Simulation summary

* GaYN2 in Cm: HSE06@PBE computed band gap 2.26 eV
* LaSb2FeO6 in R3, under 7.5 GPa pressure: HSE03 maximum spin magnetic moment on a single atom 4.148 Bohr magnetons
* ordered LuGaPSb0.5As0.5 in Pmm2: PBE density of states N(E) averaged over approximately EF ± 0.2 eV 0.159 states/eV per atom
* HfMoCN in R3m, on the lattice of TiMoCN: PBEsol density of states N(E) averaged over approximately EF ± 0.2 eV 0.335 states/eV per atom, mean Fermi velocity ⟨vF⟩ 5.935 10⁵ m/s
* Li2Pt in P63/mmc: SCAN density of states N(E) averaged over approximately EF ± 0.2 eV 0.121 states/eV per atom
* GaTiTaO6 in P42nm: r²SCAN0 computed lowest direct bandgap 4.525 eV
* Ti3ZrNb2N6 in P3m1, at 8 GPa: PBEsol density of states N(E) averaged over approximately EF ± 0.4 eV 0.417 states/eV per atom
* trigonal Te in P3221: PET-OMat-S (machine-learned potential) lowest zone-center optical phonon frequency (negative if imaginary) 78.83 cm-1